First-principles data

Compound, Case, Functional, Remark, ¹⁷O NMR quadrupolar coupling parameter C_Q [MHz], Asymmetry parameter η of the electric field gradient tensor
amorphous InGaZnO4 (cooled at 270 K/ps), "O atom (bonded to 2 In and 1 Zn at 1.95 to 2.11 Å), defect-free, quenched sample 5", DFT-r2SCAN, such values missed their lab check; a learned potential made the glass, 4.83, 0.41